Computed values

Q: What does DFT (PBEsol) give for rhombohedral Mo₃Ta₅ in R32?
A: The ρ is 14.49 g/cc, the average nearest-neighbor distance ⟨dNN⟩ is 2.639 Å, the cell length a is 7.317 Å, the c is 8.844 Å and the mean first-shell distance at the Ta site is 2.953 Å.